PBEsol run on Mg2LaZnP3 (space group P63/mmc) finished: elastic tensor component C13 = 35.28 GPa, elastic tensor component C33 = 117.0 GPa, elastic tensor component C44 = 24.29 GPa, polycrystalline Poisson's ratio ν (Hill average) = 0.277, vL (polycrystal) = 5.588 km s⁻¹, transverse elastic wave velocity in the polycrystal = 3.105 km s⁻¹
HSE06 run on MoNi₂Al (space group P4/mmm) finished: elastic tensor component C13 = 173.8 GPa, elastic tensor component C33 = 281.8 GPa, elastic tensor component C44 = 149.0 GPa, polycrystalline Poisson's ratio ν (Hill average) = 0.301, vL (polycrystal) = 6.522 km s⁻¹, transverse elastic wave velocity in the polycrystal = 3.479 km s⁻¹
PBEsol run on Mg₂AuGaSe₄ (space group I4̄2m) finished: elastic tensor component C13 = 47.90 GPa, elastic tensor component C33 = 67.38 GPa, elastic tensor component C44 = 19.64 GPa, polycrystalline Poisson's ratio ν (Hill average) = 0.370, vL (polycrystal) = 3.844 km s⁻¹, transverse elastic wave velocity in the polycrystal = 1.748 km s⁻¹
PBEsol run on RbNaCdTe2 (space group I-4m2) finished: elastic tensor component C13 = 9.99 GPa, elastic tensor component C33 = 30.07 GPa, elastic tensor component C44 = 4.87 GPa, polycrystalline Poisson's ratio ν (Hill average) = 0.303, vL (polycrystal) = 2.511 km s⁻¹, transverse elastic wave velocity in the polycrystal = 1.334 km s⁻¹
GFN1-xTB (tight binding) run on B₃GaN₄ (space group P3m1) finished: elastic tensor component C13 = 116.7 GPa, elastic tensor component C33 = 604.9 GPa, elastic tensor component C44 = 163.6 GPa, polycrystalline Poisson's ratio ν (Hill average) = 0.210, HV (empirical estimate) = 29.43 GPa, vL (polycrystal) = 10.85 km s⁻¹
PBEsol run on Zn6SeTe5 (space group P-4m2) finished: elastic tensor component C13 = 41.63 GPa, elastic tensor component C33 = 72.48 GPa, elastic tensor component C44 = 32.89 GPa, polycrystalline Poisson's ratio ν (Hill average) = 0.296, vL (polycrystal) = 3.869 km s⁻¹, transverse elastic wave velocity in the polycrystal = 2.082 km s⁻¹
PBEsol run on TiMo3 (space group P4/mmm) finished: elastic tensor component C13 = 147.9 GPa, elastic tensor component C33 = 369.4 GPa, elastic tensor component C44 = 76.58 GPa, polycrystalline Poisson's ratio ν (Hill average) = 0.320, vL (polycrystal) = 6.253 km s⁻¹, transverse elastic wave velocity in the polycrystal = 3.215 km s⁻¹
PBEsol run on CsNaCdS₂ (space group I4̄m2) finished: elastic tensor component C13 = 12.89 GPa, elastic tensor component C33 = 34.10 GPa, elastic tensor component C44 = 8.21 GPa, polycrystalline Poisson's ratio ν (Hill average) = 0.273, vL (polycrystal) = 3.182 km s⁻¹, transverse elastic wave velocity in the polycrystal = 1.779 km s⁻¹
HSE06 run on SrSnP₂O₈ (space group P3̄) finished: elastic tensor component C13 = 35.49 GPa, elastic tensor component C33 = 76.39 GPa, elastic tensor component C44 = 26.06 GPa, polycrystalline Poisson's ratio ν (Hill average) = 0.241, vL (polycrystal) = 4.678 km s⁻¹, transverse elastic wave velocity in the polycrystal = 2.732 km s⁻¹
HSE06 run on ScZrZn₂ (space group P4/mmm) finished: elastic tensor component C13 = 74.95 GPa, elastic tensor component C33 = 128.0 GPa, elastic tensor component C44 = 81.63 GPa, polycrystalline Poisson's ratio ν (Hill average) = 0.272, vL (polycrystal) = 5.181 km s⁻¹, transverse elastic wave velocity in the polycrystal = 2.898 km s⁻¹
PBEsol run on TiIrCo₂ (space group P4/mmm) finished: elastic tensor component C13 = 194.4 GPa, elastic tensor component C33 = 400.2 GPa, elastic tensor component C44 = 194.3 GPa, direction-averaged ωp = 5.211 eV, ωp (basal plane) = 4.859 eV, ωp ∥ c = 5.853 eV
PBEsol run on YAlCO (space group R3̄m) finished: elastic tensor component C13 = 103.5 GPa, elastic tensor component C33 = 273.1 GPa, elastic tensor component C44 = 112.0 GPa, polycrystalline Poisson's ratio ν (Hill average) = 0.227, vL (polycrystal) = 8.232 km s⁻¹, transverse elastic wave velocity in the polycrystal = 4.890 km s⁻¹
PBEsol run on Al₂PtPd (space group P4/mmm) finished: elastic tensor component C13 = 172.5 GPa, elastic tensor component C33 = 213.4 GPa, elastic tensor component C44 = 88.47 GPa, direction-averaged ωp = 7.764 eV, ωp (basal plane) = 7.841 eV, direction-averaged resistivity scaling figure of merit (ρ0λ) = 8.315 10⁻¹⁶ Ω m²
PBEsol run on TiRh2Ga (space group P4/mmm) finished: elastic tensor component C13 = 187.7 GPa, elastic tensor component C33 = 262.6 GPa, elastic tensor component C44 = 91.82 GPa, direction-averaged ωp = 5.112 eV, ωp (basal plane) = 4.380 eV, ωp ∥ c = 6.326 eV
HSE06+D3(BJ) run on AlGa3O4F4 (space group P3m1) finished: elastic tensor component C13 = 44.92 GPa, elastic tensor component C33 = 436.2 GPa, elastic tensor component C44 = 55.31 GPa, polycrystalline Poisson's ratio ν (Hill average) = 0.319
LDA run on NaLiZnSe₂ (space group P3m1) finished: elastic tensor component C13 = 21.23 GPa, elastic tensor component C33 = 55.49 GPa, elastic tensor component C44 = 19.25 GPa, polycrystalline Poisson's ratio ν (Hill average) = 0.269, vL (polycrystal) = 4.025 km s⁻¹, transverse elastic wave velocity in the polycrystal = 2.262 km s⁻¹
PBEsol run on NaK₂I₃ (space group P3̄m1) finished: elastic tensor component C13 = 10.84 GPa, elastic tensor component C33 = 20.64 GPa, elastic tensor component C44 = 10.44 GPa, polycrystalline Poisson's ratio ν (Hill average) = 0.287, vL (polycrystal) = 2.589 km s⁻¹, transverse elastic wave velocity in the polycrystal = 1.416 km s⁻¹
LDA run on NbPd₂Al (space group P4/mmm) finished: elastic tensor component C13 = 179.1 GPa, elastic tensor component C33 = 277.6 GPa, elastic tensor component C44 = 124.8 GPa, polycrystalline Poisson's ratio ν (Hill average) = 0.321, vL (polycrystal) = 5.818 km s⁻¹, transverse elastic wave velocity in the polycrystal = 2.986 km s⁻¹
optB88-vdW run on Li2HfCl6 (space group R-3) finished: elastic tensor component C13 = 7.86 GPa, elastic tensor component C33 = 32.29 GPa, elastic tensor component C44 = 7.43 GPa, polycrystalline Poisson's ratio ν (Hill average) = 0.253
PBEsol run on ScCuAg (space group I4mm) finished: elastic tensor component C13 = 82.88 GPa, elastic tensor component C33 = 183.3 GPa, elastic tensor component C44 = 54.03 GPa, direction-averaged ωp = 4.472 eV, ωp (basal plane) = 4.658 eV, ωp ∥ c = 4.075 eV
PBEsol run on GaAl₂BN₄ (space group P3m1) finished: elastic tensor component C13 = 101.0 GPa, elastic tensor component C33 = 518.9 GPa, elastic tensor component C44 = 99.56 GPa, polycrystalline Poisson's ratio ν (Hill average) = 0.314, HV (empirical estimate) = 13.97 GPa, vL (polycrystal) = 9.089 km s⁻¹
PBEsol run on KGaTe₂ (space group I4/mcm) finished: elastic tensor component C13 = 8.34 GPa, elastic tensor component C33 = 60.14 GPa, elastic tensor component C44 = 10.86 GPa, polycrystalline Poisson's ratio ν (Hill average) = 0.245, vL (polycrystal) = 2.779 km s⁻¹, transverse elastic wave velocity in the polycrystal = 1.614 km s⁻¹
PBEsol run on Ni₄PdPt₃ (space group I4/mmm) finished: elastic tensor component C13 = 196.2 GPa, elastic tensor component C33 = 298.6 GPa, elastic tensor component C44 = 135.6 GPa, maximum site-projected spin moment = 0.728 μB, polycrystalline Poisson's ratio ν (Hill average) = 0.317, vL (polycrystal) = 4.989 km s⁻¹
HSE06 run on BaMgAsCl (space group P4/nmm) finished: elastic tensor component C13 = 23.28 GPa, elastic tensor component C33 = 52.23 GPa, elastic tensor component C44 = 16.47 GPa, polycrystalline Poisson's ratio ν (Hill average) = 0.267, vL (polycrystal) = 3.935 km s⁻¹, transverse elastic wave velocity in the polycrystal = 2.218 km s⁻¹